Calculations on CdO (Fm-3m) with PBEsol+D3(BJ) yield an average DOS within approximately ±0.4 eV of the Fermi level of 0.284 states/eV per atom.
Calculations on Sn<sub>Ge</sub> in full-Heusler Co<sub>2</sub>FeGe (site fraction 1/8) with r²SCAN yield an average DOS within approximately ±0.4 eV of the Fermi level of 0.248 states/eV per atom, a spin polarization near the Fermi level of 20.02 %, a net spin magnetisation per cell of 48 Bohr magnetons and a maximum atom-resolved spin moment of 3.159 Bohr magnetons.